Computed values

According to MACE-MPA-0 (machine-learned potential), monoclinic V₈CrW [C2/m] (remark: without LO-TO splitting) has a highest Γ-point phonon frequency of 276 cm⁻¹.

According to MACE-MPA-0+D3(BJ) (machine-learned potential), rhombohedral Mg₂Cd₂S₃Te [R3m] (remark: without LO-TO splitting) has a highest Γ-point phonon frequency of 349 cm⁻¹.